Task: estimate the r2SCAN+rVV10 result for the added Zr atom (originally bonded to 6 F) carrying 1 I (the surface has 1 F fewer) on β-ZrF₄(100) with one extra ZrF₄ unit (1.54 nm² cell).
Answer: Bader charge of the Zr atom 2.77 e, outward displacement of the Zr atom 0.25 Å, length of the Zr atom's shortest bond to the surface 2.07 Å and number of the Zr atom's remaining bonds to the surface 3